Within DFT (r2SCAN), SiO2 (space group I4/mmm) (at 12 GPa) is found to have a me* of 0.64 m0. Experimentally, SiO2 (amorphous) has an electron mass of 0.5 m_e (film, tunnelling effective mass, thermally grown thin oxide, Fowler-Nordheim tunnelling).

Ba4PbTi5O15 (space group P4/mmm, #123) (uniaxially strained by -1% along [110]) was studied in DFT (r2SCAN), where its me* equals 0.66 m0.

Cd3HgS2Se2 (space group Pmm2, #25) was studied in mBJ+SOC, where its me* equals 0.18 m0.

ScTaO4 (space group P-4m2, #115) was studied in DFT (PBE), where its me* equals 0.68 m0.

Within LDA (VWN), a sheet of VReS4 (+2% biaxial strain in its plane) is found to have a me* of 0.50 m0.

K2PO3F (space group Pnma) (+2.4% uniaxial strain along [100]) was studied in DFT (PBEsol), where its me* equals 0.53 m0.

Within DFT (PBE), MgCdSn2O6 (space group R3) (+3.6% shear strain between [11-20] and [0001]) is found to have a me* of 0.22 m0.

Within DFT (LDA), HfZrN2O (space group Cm, #8) ((010)-plane biaxial strain: +3%) is found to have a me* of 1.87 m0.

Within rSCAN, SrAl2B2O7 (space group R32) is found to have a me* of 0.53 m0.

Within PBEsol+D3, anti-Ruddlesden–Popper Ba4As2O (space group I4/mmm) (+2.4% biaxial strain in the (100) plane, other dimensions held) is found to have a me* of 0.22 m0.

SnGe3Si2N8 (space group Pm) was studied in DFT (PBE), where its me* equals 0.29 m0.

Within revPBE, Cd2Zn2S3Se (space group P3m1) is found to have a me* of 0.13 m0.

Cs3ZnBr5 (space group I4/mcm, #140) ((001)-plane biaxial strain: -4.5%) was studied in DFT (LDA), where its me* equals 0.34 m0.

YGaAlN3 (space group Cm) was studied in DFT (PBE), where its me* equals 0.69 m0.

Within rev-vdW-DF2, YGa2N3 (space group Immm, #71) is found to have a me* of 0.10 m0.

Within DFT (LDA), Ba2AlNbO6 (space group P4/mmm, #123) is found to have a me* of 0.40 m0.

Within DFT (PBE), MgZn3O4 (space group R3m, #160) ((10-10)-plane biaxial strain: -0.5%) is found to have a me* of 0.19 m0.

Mg6SnZnSe8 (space group C2/m, #12) was studied in GLLB-SC, where its me* equals 0.33 m0.

Within DFT (PBEsol), CdHg2Te3 (space group C2, #5) (uniaxially strained by +1.5% along [100]) is found to have a me* of 0.37 m0.

Within DFT (r2SCAN), CoMgCr4O8 (space group F-43m) (remark: not the ground state) is found to have a me* of 2.04 m0.

Lu2Si3O9 (space group P63/mcm, #193) was studied in DFT (LDA), where its me* equals 0.48 m0.

Within DFT (PBE), BaPbTi2O6 (space group Pmm2) (+0.8% biaxial strain in the (010) plane) (remark: doubtful: it relaxed to a cell whose proportions differ from the given one's by over 8%) is found to have a me* of 0.87 m0.

Pb2O3 (space group P21/c, #14) (uniaxially strained by +1.2% along [100]) was studied in DFT (PBEsol) (remark: doubtful), where its me* equals 1.60 m0.

Mo2S3Se (space group P3m1, #156) ([0001] axis strained by -3%, remaining dimensions unchanged) was studied in vdW-DF-cx, where its me* equals 0.57 m0.

GeSi3O8 (space group C2, #5) ([010] axis strained by -1.5%, remaining dimensions unchanged) was studied in optB88-vdW, where its me* equals 0.57 m0.

Within DFT (r2SCAN), HfSnO4 (space group P-421m, #113) is found to have a me* of 0.43 m0.

Li7NbO6 (space group R3, #146) ((0001)-plane biaxial strain: +2%) was studied in DFT (r2SCAN) (remark: doubtful), where its me* equals 2.83 m0.

CrO (space group P42/mmc, #131) ((001)-plane biaxial strain: -1.6%) was studied in SCAN, where its me* equals 0.82 m0.

Within vdW-DF2, YScInN3 (space group P3m1, #156) (+4.5% [11-20]/[1-100] shear strain) is found to have a me* of 0.49 m0.

InGa2N3 (space group I-4m2, #119) was studied in DFT (r2SCAN), where its me* equals 0.11 m0.

Within DFT (PBE), Tl3SbTe3 (space group R3m, #160) is found to have a me* of 0.20 m0.

chalcopyrite ZnGeP2 (space group I-42d) (+1% uniaxial strain along [001]) was studied in WC, where its me* equals 0.35 m0.